First-principles data

Task: estimate the HSE06 on r²SCAN geometries result for an O atom (of a hydroxyl; neighbours Ga at 1.88 Å (which has 3 O), In at 2.21 Å (6 O); H at 0.964 Å; 0.96 Å from the defect) at an O vacancy holding two H (charge +2; as one H on metal and a hydroxyl; the missing O was bonded to 1 In, 1 Ga and 1 Zn; nearest metals Ga at 1.8 Å, In at 2.1 Å, Zn at 2.6 Å, Ga at 3.1 Å and Zn at 3.8 Å) in underdense amorphous InGaZnO4 of density 4.75 g/cm³ (remark: such values missed their lab check; a learned potential made the glass; the sign means little, as η is near 1).
Answer: nuclear quadrupole coupling constant C_Q of ¹⁷O 7.60 MHz and asymmetry η_Q of the quadrupole coupling tensor 0.88